With r²SCAN, we obtain for a dilute Pd impurity in Rh8 Ru1 (I4/mmm) a ΔH_sol(Pd on Ru site) of 0.47 eV, an enthalpy of solution of Pd substituting for Ru at the solubility limit of 0.47 eV and a volume change per Pd atom substituting for Ru of 1.3 Å³.